RbNa₃Li₁₂Si₄O₁₆ [#87], at a temperature of 600 K by r2SCAN meta-GGA => κ_L,a 1.6 W/mK, κ_L,b 1.6 W/mK, lattice thermal conductivity along the c axis 2.0 W/mK
Tl₃VF₆ [#166] by r2SCAN+U => net spin moment 0.20 μ_B/atom
proustite silver thioarsenite by r2SCAN meta-GGA => powder d_eff 14.5 pm/V, maximum SHG coefficient d for parallel pump and harmonic polarizations 20.2 pm/V, Miller's ratio 0.053 pm/V
Ca3Co4Sn13 [Pm-3n] by r2SCAN meta-GGA => F_vib(50 K) 22 meV atom⁻¹, F_vib(100 K) 16 meV atom⁻¹, F_vib(200 K) -10 meV atom⁻¹, F_vib(298 K) -47 meV atom⁻¹, F_vib(600 K) -205 meV atom⁻¹, F_vib(1000 K) -474 meV atom⁻¹